According to r2SCAN+rVV10, RbLiCu2Cl4 (I222) has a bulk modulus B0 of 17 GPa. According to r2SCAN, BaIn2Ge6As2 (R-3m) has a bulk modulus B0 of 58 GPa. At the r2SCAN level, Co2Pt3 (P4132) shows a bulk modulus B0 of 234 GPa. According to r2SCAN, BaCrRuH7 (P42/mmc) has a bulk modulus B0 of 50 GPa. According to r2SCAN, Mn2WAl (Fm-3m) has a bulk modulus B0 of 150 GPa. At the r2SCAN level, MnAlO3(OH) (Pm) shows a bulk modulus B0 of 198 GPa. According to r2SCAN, MnO2 (Pbcn) has a bulk modulus B0 of 239 GPa. Experiment gives MnO2 (pyrolusite, P42/mnm) a bulk modulus of 260 GPa (isothermal). At the r2SCAN level, R-Nb2O5 shows a bulk modulus B0 of 159 GPa. According to r2SCAN+rVV10, BrF (P2_12_12_1) has a bulk modulus B0 of 13 GPa. According to r2SCAN+U, YMo16O44 (P1) has a bulk modulus B0 of 35 GPa. According to r2SCAN+rVV10, ZnSn2Sb2 (C2/m) has a bulk modulus B0 of 47 GPa. According to r2SCAN, SiB2CS2 (P3m1) has a bulk modulus B0 of 56 GPa.